{"formula": "H_i close to the Ge(111)–GeO₂ boundary", "case": "d = 2.9 Å into Ge from interface 1, 1-fold Ge coordination for q = +1, 1-fold for q = -1", "xc": "hybrid DFT (HSE06)", "remark": "one site in one model", "total spin moment in charge state -1 [μB]": 0.00, "shortest interatomic distance from the H atom to a bonded neighbour, Ge, charge state -1 [angstrom]": 1.566, "partial charge of the hydrogen atom from intrinsic atomic orbitals, charge state -1 [e]": -0.08}
{"formula": "pristine AlN (10-10) facet", "case": "Cl atom (bonded to 2 Al of the surface) of reacted TaCl5 (split into Cl4Ta (on Al and N) and Cl (on Al)), adsorption density 1.08 nm⁻²", "xc": "PBEsol ΔSCF on r2SCAN+rVV10 geometries", "remark": "its lab check passed, but had no case like this; other products may be lower", "Cl 2p3/2 core-level binding energy (CLBE, from the surface's pre-adsorption vacuum level, aligned to one measured peak) [eV]": 203.63}